formula; system; functional; remark; ¹⁷O quadrupole coupling C_Q (eQV_zz/h) [MHz]
amorphous InGaZnO4 (cooled at 3 K/ps); "O atom (bonded to 3 Ga; 3.05 Å from the defect) at an O vacancy (charge 0; the missing O was bonded to 2 In, 1 Ga and 1 Zn; nearest metals Zn at 1.5 Å, In at 1.9 Å, Ga at 2.1 Å, In at 3.0 Å and Ga at 3.6 Å)"; HSE06 on r²SCAN geometries; "such values missed their lab check; a learned potential made the glass; includes a lasting rearrangement of the glass"; 5.04